{"formula": "hafnium niobium carbide (Hf5NbC4)", "sg": "P-3m1", "xc": "PBEsol", "volume [Å³/atom]": 14.5}
{"formula": "NbMoN2", "sg": "P-3m1", "case": "+1% uniaxial strain along [0001]", "xc": "PBE", "volume [Å³/atom]": 10.5}
{"formula": "AgGa2", "sg": "P4/mmm", "xc": "PBEsol", "volume [Å³/atom]": 17.6}
{"formula": "ordered Hg0.25Zn0.75Te", "sg": "P3m1", "case": "under biaxial strain of +3% in the (11-20) plane", "xc": "PET-MAD-S 1.6 (machine-learned potential)", "volume [Å³/atom]": 31.3}